We ran LAK on r2SCAN geometries on an O atom (bonded to 1 In and 3 Zn; 3.58 Å from the defect) at an O vacancy (charge +2; the missing O was bonded to 1 In and 3 Zn; nearest metals In at 1.6 Å, Zn at 2.5 Å, Zn at 2.5 Å, Zn at 2.7 Å and Ga at 3.0 Å) in a-In–Ga–Zn–O with cation ratio In:Ga:Zn = 1:1:4 (remark: such values missed their lab check; a learned potential made the glass) and found that its ¹⁷O NMR quadrupolar coupling parameter C_Q is -2.71 MHz.
When an O atom (bonded to 1 In and 2 Ga; 3.99 Å from the defect) at an O vacancy (charge +2; the missing O was bonded to 2 In and 1 Ga; nearest metals In at 2.2 Å, Ga at 2.3 Å, In at 2.4 Å, In at 3.3 Å and Ga at 3.6 Å) in amorphous InGaZnO4 of low density (5.53 g/cm³) is calculated with HSE06 on r2SCAN geometries (remark: such values missed their lab check; a learned potential made the glass), the ¹⁷O NMR quadrupolar coupling parameter C_Q is 5.82 MHz.
We ran r²SCAN on an O atom (bonded to 1 In, 1 Ga and 2 Zn; to 1 Ga and 2 Zn without the defect; 3.64 Å from the defect) at interstitial H (charge +1; as a hydroxyl; nearest metals Zn at 2.4 Å, In at 2.6 Å, In at 2.6 Å, Ga at 2.9 Å and Ga at 3.0 Å) in a-In–Ga–Zn–O with cation ratio In:Ga:Zn = 1:2:1 (remark: such values missed their lab check; a learned potential made the glass) and found that its ¹⁷O NMR quadrupolar coupling parameter C_Q is 3.65 MHz and its quadrupolar asymmetry parameter ηQ is 0.72.
We ran r2SCAN with semicore states on an O atom (bonded to 1 Ga and 2 Zn at 1.81 to 1.93 Å) in a-In–Ga–Zn–O with cation ratio In:Ga:Zn = 5:1:3 (defect-free, quenched sample 2) (remark: such values missed their lab check; a learned potential made the glass) and found that its ¹⁷O NMR quadrupolar coupling parameter C_Q is 3.31 MHz.
When an O atom (bonded to 2 In and 1 Ga; 3.56 Å from the defect) at interstitial H (charge -1; as a hydroxyl; nearest metals Zn at 2.5 Å, In at 2.7 Å, Ga at 2.8 Å, In at 2.8 Å and In at 3.0 Å) in amorphous In-Ga-Zn oxide (In:Ga:Zn = 1:3:2) is calculated with HSE06 on r2SCAN geometries (remark: such values missed their lab check; a learned potential made the glass; metals trap two of the electrons, and in HSE06 such forms are almost never as stable as charge +1; includes a lasting rearrangement of the glass), the ¹⁷O NMR quadrupolar coupling parameter C_Q is 6.08 MHz.
When an O atom (bonded to 1 In and 2 Ga; to 2 In and 2 Ga without the defect; 3.65 Å from the defect) at interstitial H (charge -1; as a hydroxyl; nearest metals In at 2.6 Å, In at 2.6 Å, In at 2.7 Å, Ga at 2.8 Å and Ga at 2.9 Å) in amorphous oxide of In and Ga in the atomic ratio 3:1 is calculated with r²SCAN (remark: such values missed their lab check; a learned potential made the glass; it may ionize in a larger cell; metals trap two of the electrons, and in HSE06 such forms are almost never as stable as charge +1), the ¹⁷O NMR quadrupolar coupling parameter C_Q is 3.53 MHz and the quadrupolar asymmetry parameter ηQ is 0.14.
We ran HSE06 on r2SCAN geometries on an O atom (bonded to 2 In, 1 Ga and 1 Zn at 1.93 to 2.31 Å) in a-In–Ga–Zn–O with cation ratio In:Ga:Zn = 2:2:1 (defect-free, quenched sample 2) (remark: such values missed their lab check; a learned potential made the glass) and found that its ¹⁷O NMR quadrupolar coupling parameter C_Q is -1.81 MHz.
When an O atom (bonded to 2 Ga and 1 Zn; 3.21 Å from the defect) at interstitial H (charge +1; as a hydroxyl; nearest metals Zn at 2.5 Å, In at 2.6 Å, Ga at 2.6 Å, In at 2.7 Å and In at 3.0 Å) in amorphous In-Ga-Zn oxide (In:Ga:Zn = 4:1:1) is calculated with r²SCAN (remark: such values missed their lab check; a learned potential made the glass), the ¹⁷O NMR quadrupolar coupling parameter C_Q is 4.14 MHz and the quadrupolar asymmetry parameter ηQ is 0.41.